First-principles data

When polar orthorhombic (Pca21) ZrO2 with Lu on 6.25% of the cation sites and compensating vacancies on 1.56% of the O sites ((111) film at -2% biaxial strain, one quasi-random Zr30Lu2O63 cell, single domain, axis 1 the long one and 3 along the polarization as counted from fluorite) is calculated with PBEsol (remark: not checked against measurements), the piezoelectric stress coefficient e33 is -1.80 C m⁻², the piezoelectric stress coefficient e31 is -0.72 C m⁻², the piezoelectric stress coefficient e32 is -1.78 C m⁻², the piezoelectric stress coefficient e15 is -0.09 C m⁻² and the piezoelectric stress coefficient e24 is 0.81 C m⁻².